crystal; symmetry; theory; result
Li2ZrTeO6; R3; r²SCAN; "hole mass (in the ab plane) 4.3 m_e; hole mass (along c) 2.7 m_e"
Ca4GeI4; C2/m; r²SCAN+rVV10; "hole mass (along b) 0.30 m_e; hole mass (at 10° from a) 9.8 m_e; hole mass (at 10° from the normal to the ab plane) 16 m_e"
LiRaRhF6; P312; r²SCAN; "hole mass (in the ab plane) 30 m_e; hole mass (along c) 13 m_e"
C16H18N2O9; P1; r²SCAN+rVV10; hole mass (along a) 1.5 m_e
ThS3; P21/m; r²SCAN+rVV10; "hole mass (at 3° from a) 0.69 m_e; hole mass (along b) 2.8 m_e; hole mass (at 3° from the normal to the ab plane) 13 m_e"
U2NpN6; C2/m; r²SCAN; "hole mass (at 24° from [101]) 1.4 m_e; hole mass (at 22° from [10−1]) 3.1 m_e; hole mass (along b) 3.2 m_e"
AsSe2; P21; r²SCAN+rVV10; "hole mass (along [101]) 0.81 m_e; hole mass (along b) 0.96 m_e; hole mass (at 6° from [10−1]) 1.8 m_e"
In2CrGeSe6; C2/c; r²SCAN+rVV10; "hole mass (at 16° from c) 1.8 m_e; hole mass (at 16° from the normal to the bc plane) 2.0 m_e; hole mass (along b) 2.8 m_e"
Rb2Mn3Br8; R-3m; r²SCAN+U+rVV10; hole mass (in the ab plane) 1.9 m_e
InAsSe3S; P1; r²SCAN+rVV10; "hole mass (at 10° from [011]) 0.44 m_e; hole mass (at 19° from [110]) 1.1 m_e; hole mass (at 7° from [1−11]) 2.3 m_e"
PbCu(CO3)2; P-1; r²SCAN; "hole mass (at 13° from b) 2.4 m_e; hole mass (at 22° from [10−1]) 3.5 m_e; hole mass (at 13° from [1−11]) 10 m_e"
Tl2PbOsO6; R-3; r²SCAN; "hole mass (in the ab plane) 0.35 m_e; hole mass (along c) 0.45 m_e"
PbFe2F8; I-42m; r²SCAN+U; "hole mass (in the ab plane) 1.7 m_e; hole mass (along c) 11 m_e"
CeCuNTe; P4/nmm; r²SCAN; "hole mass (in the ab plane) 0.46 m_e; hole mass (along c) 1.0 m_e"
LiLaBiH; P4/nmm; r²SCAN; "hole mass (in the ab plane) 0.53 m_e; hole mass (along c) 0.16 m_e"
BaCdOS; P63mc; r²SCAN; "hole mass (in the ab plane) 4.1 m_e; hole mass (along c) 2.8 m_e"